Computed values

- ZnBaAsF (P4/nmm), (100) surface plane, thickness t = 8.4 Å: PBEsol mean nearest-neighbour distance 2.503 Å, extent of the slab's atomic coordinates along the surface normal 6.577 Å, minimum atomic pair distance r_min 2.410 Å